We ran r²SCAN+rVV10 on AlCO4 (space group Pm) (remark: the magnetic order is undecided) and found that its magnetization M is 0.08 Bohr magnetons per atom.
We ran r²SCAN+rVV10 on orthorhombic GaNbMoO7 (space group Pna21) and found that its formation energy per atom is -2.35 eV atom⁻¹.
When monoclinic Fe2VO5 (space group C2/c) is calculated with r²SCANh, the calculated VBM–CBM gap is 0.37 eV.
We ran r²SCAN+rVV10 on CuGa3P2S2 (space group P-4m2) and found that its volume is 19.2 Å^3/atom.
We ran a learned potential, on a structure that the potential relaxed and DFT didn't on Mg3MoN4 (space group P-1) and found that its MLIP-relaxed volume (no DFT relaxation) is 11.32 Å^3/atom, its E_f (MLIP energy and geometry, not DFT-relaxed) is -0.773 eV atom⁻¹ and its energy relative to competing phases from a machine-learning potential, on a geometry optimized with the potential but not with DFT is 84 meV per atom.
When monoclinic Cr2SnO5 (space group P21/c) is calculated with r²SCAN+U+rVV10, the largest site-resolved magnetic moment is 2.38 μB, the volume magnetization μ0M is 0.00 T and the FM stabilisation energy against the most favourable competing order is -57 meV per magnetic atom.
When monoclinic ZrW2O7 (space group C2/c) is calculated with r²SCAN+rVV10, the volume is 12.0 Å^3/atom.
We ran DFT (r2SCAN) on monoclinic Li7O2 (space group P21/m) and found that its formation energy per atom is -1.24 eV atom⁻¹.